Q: What does GGA-PBEsol give for As2Bi3Ca3PS3 (Cm)?
A: The cell volume per atom is 25 A^3/atom.

Q: What does HSE give for Au2GaSn2 (Cmc21)?
A: The heat of formation is -0.1 eV/atom.

Task: estimate the HSE result for CoIrMnSn (F-43m).
Answer: heat of formation -0.4 eV/atom

Task: estimate the HISS result for Al6MnSi2 (P-62m).
Answer: cell volume per atom 15 A^3/atom

Task: estimate the HISS result for Co3Zn2B2 (Cmmm) (spins ferromagnetic) (remark: doubtful: the cell isn't fully relaxed).
Answer: average DOS within approximately ±0.4 eV of the Fermi level 0.152 states/eV per atom, spin polarization near E_F 23.55 % and max. atomic spin moment m_s 1.877 Bohr magnetons

Task: estimate the rVV10 result for C9H5N (P-1).
Answer: reciprocal of the direction-averaged inverse hole effective mass 2.866 mₑ

Q: What does GGA-PBEsol give for Ge3Si (P2_1/m) (+1% biaxial strain in the (001) plane)?
A: The lowest Γ-point phonon frequency excluding acoustic modes (imaginary reported as negative) is 50.35 cm⁻¹.

Q: What does HSE give for As2CuK5 (R-3m)?
A: The calculated band gap is 1.3 eV.

Q: What does GGA-PBEsol give for BaIrSiO6 (P312)?
A: The average DOS within approximately ±0.2 eV of the Fermi level is 0.617 states/eV per atom, the spin polarization near E_F is 27.68 % and the max. atomic spin moment m_s is 0.662 Bohr magnetons.

Q: What does MS-B86bl give for GaMn2Ru (P4/mmm) (remark: not the ground state)?
A: The average DOS within approximately ±0.2 eV of the Fermi level is 0.964 states/eV per atom, the average electron speed at the Fermi level is 2.899 10⁵ m/s, the spin polarization near E_F is -19.87 % and the max. atomic spin moment m_s is 2.717 Bohr magnetons.

Q: What does r²SCAN give for β-dichromium nitride?
A: The lattice parameter a is 4.763 angstrom, the c-axis length is 4.384 angstrom, the ρ is 6.827 g/cm³, the average nearest-neighbour interatomic distance is 1.914 angstrom, the shortest Cr nearest-neighbour distance is 1.908 angstrom and the maximum first-shell Cr–neighbour separation r_max is 1.936 angstrom.
Experiment gives it a = 4.752, c = 4.429 Å and a density of 6.51 g/cm³ (hexagonal, theoretical).

Q: What does PET-OMat-S (machine-learned potential) give for MoN5W4 (P-6m2)?
A: The cell volume per atom is 10 A^3/atom.

Task: estimate the r²SCAN result for C2MoNb (P-6m2) (at 5 GPa).
Answer: average DOS within approximately ±0.2 eV of the Fermi level 0.396 states/eV per atom and average electron speed at the Fermi level 4.472 10⁵ m/s

Q: What does GGA-PBEsol give for Ag2AuPdSn2 (P4/nmm)?
A: The average DOS within approximately ±0.4 eV of the Fermi level is 0.327 states/eV per atom.

Q: What does TASK give for Al2B6N5P3 (P3m1)?
A: The calculated band gap is 0.6 eV.

Q: What does r²SCAN give for AgBiNa2S4 (I-4)?
A: The conduction-band effective mass is 0.34 mₑ.